{"formula": "Mg₂Nb₂C", "sg": "P3̄m1, trigonal", "xc": "DFT-r2SCAN", "heat of formation [eV/atom]": -0.3}
{"formula": "LaIrPtSi₂", "sg": "P4/nmm, tetragonal", "xc": "DFT-r2SCAN", "heat of formation [eV/atom]": -1.2}